Calculated properties

formula	symmetry	system	functional	remark	result
Ta6NiPt	Pm-3	-	LDA	-	DOS within ~0.2 eV of EF 1.024 states/eV per atom
GaB4P4Sb	I-4	-	PET-OMAD-S (machine-learned potential)	-	E_form -0.2 eV per atom
Au6Bi3Te2Se	Cm	-	PBEsol	-	E_form 0.0 eV per atom
K2CdSnS4	C2	+1.6% [010] uniaxial strain, lateral dimensions fixed	r²SCAN	-	energy difference ΔE with respect to the unstrained lattice 0.459 meV/atom; uniaxial stress (tension positive) 0.318 GPa
KRb2Nb3O9	P3m1	-	HSE06	-	calculated Eg 3.9 eV
orthorhombic cesium lead tribromide	-	-0.8% axial strain in the [001] direction	PBEsol	without LO-TO splitting	top zone-centre optical mode 146 cm⁻¹
ordered Cd0.8Hg0.2S0.6Te0.4	R3m	sheared by +6.75% between the [11-20] and [1-100] axes	PET-OMat-S (machine-learned potential)	-	energy difference ΔE with respect to the unstrained lattice 7.195 meV/atom; tangential stress 1.126 GPa
HP1-SiS2	P21/c	+0.8% uniaxial strain along [010]	r²SCAN+D3(BJ)	-	lowest zone-centre optic mode frequency (negative when imaginary) 83.47 cm⁻¹
Ga7P2N4Sb	R3m	-	MACE-MPA-0 (machine-learned potential)	-	second-order elastic constant C44 7.79 GPa; ν_VRH 0.319; longitudinal wave speed cL in a polycrystal 3.753 km s⁻¹; vt (polycrystal) 1.935 km s⁻¹; θD from the mean sound velocity 252.6 K
Mg2ZnCu2O5	Imm2	-	r²SCAN+rVV10	-	net spin moment 0.2 μB/atom
chalcopyrite magnesium germanium diphosphide	-	sheared by +1.5% between the [100] and [001] axes	MACE-MPA-0 (machine-learned potential)	-	lowest zone-centre optic mode frequency (negative when imaginary) 104.9 cm⁻¹
potassium hexafluoroosmate(V)	R-3m	-	PBEsol	-	me* 5.13 m_e
boron nitride	P-6m2	-	r²SCAN+rVV10	-	lowest zone-centre optic mode frequency (negative when imaginary) 54.70 cm⁻¹
CsLaSe2	R-3m	-	PBEsol	-	second-order elastic constant C13 22.27 GPa; second-order elastic constant C33 58.82 GPa; second-order elastic constant C44 19.98 GPa; ν_VRH 0.268; longitudinal wave speed cL in a polycrystal 3.423 km s⁻¹; vt (polycrystal) 1.926 km s⁻¹
Ga5PAs4	I-4m2	-	PET-MAD-S 1.6 (machine-learned potential)	-	second-order elastic constant C44 53.76 GPa; ν_VRH 0.236; empirically estimated Vickers hardness 6.327 GPa; longitudinal wave speed cL in a polycrystal 4.891 km s⁻¹; vt (polycrystal) 2.877 km s⁻¹; θD from the mean sound velocity 337.4 K
ordered Al0.5Ga0.5N	P3m1	1/1 superlattice	r²SCAN	-	density 4.752 g/cm3; mean nearest-neighbour (NN) spacing 1.906 Å; cell length a 3.143 Å; c 5.093 Å; mean interatomic distance between aluminum and its 4 nearest neighbouring atoms 1.901 Å; mean interatomic distance between gallium and its 4 nearest neighbouring atoms 1.940 Å
Mo3Cu	Pm-3n	-	HSE06	-	ν_VRH 0.408; longitudinal wave speed cL in a polycrystal 5.626 km s⁻¹; vt (polycrystal) 2.217 km s⁻¹; θD from the mean sound velocity 307.1 K
NaLiPd3O4	Imm2	-	PBEsol	-	E_form -0.9 eV per atom
SrLi2Te2	I4/mmm	-	vdW-DF3-opt2	-	E_form -1.3 eV per atom
V2GeN	P63/mmc	-	PET-OMat-S (machine-learned potential)	-	E_form -0.8 eV per atom
MoSeTe	Pm	-	DD-RSH-CAM	-	calculated Eg 1.3 eV
niobium(IV) selenide	P63/mmc	-	rVV10	without LO-TO splitting	top zone-centre optical mode 291 cm⁻¹
ordered NaAlSe1.5S0.5	P1	-	r²SCAN	-	me* 0.25 m_e
zinc silicon nitride	R3m	-	r²SCAN+D4	-	calculated Eg 1.2 eV